- InAl7N8 in Cm, As_Al, ordered alloy, Wyckoff position 2a, coordinated by 4 N at an average distance of 1.91 Å: r2SCAN with HSE06 band edges (remark: a charge may not be stable) minimum stable charge q_min -2 e
- h-BN, W_i: r2SCAN+rVV10 with HSE06 band edges (remark: a lower state may be missing) minimum stable charge q_min 0.00 e